Computed values

The band of the Si-Si stretch of SiH3 bonded to Si (one mode per cell) at the reacting site after the step Si2H6(g) → Si2H5* + H* (at the two atoms of one dimer (bare Si and bare C)) on clean, 2×1-reconstructed (001) face of silicon (in-plane cell area of 2.4 nm²) was studied in PBEsol (remark: the product may have lower forms), where its harmonic wavenumber equals 394 cm-1.